Computed values

Crystal, Space group, Case, Method, Remark, Result
FeRu2Co5Ni2, Cm, -, DFT (r2SCAN), -, magnetization M 1.4 μB per atom
(110)-oriented FePd₂Au surface, "P4/mmm, tetragonal", thickness t = 3.9 Å, PBEsol+DMFT, -, largest long-lived d-shell local moment in the paramagnetic state 3.005 Bohr magnetons; maximum instantaneous local moment of a d shell 3.098 Bohr magnetons
Pd5CuIn2, Pbam, "neutral Pd vacancy (site 3 of 3), 32-atom cell, from the pure elements", hybrid DFT (HSE06), doubtful: it includes the strain energy of another functional's geometry, energy of formation 1.6 eV
LiTi₃O₆, "R3, rhombohedral", "neutral lithium vacancy, 40 atoms per supercell, pure elements as reference", hybrid DFT (HSE06), doubtful: it includes the strain energy of another functional's geometry, energy of formation 2.1 eV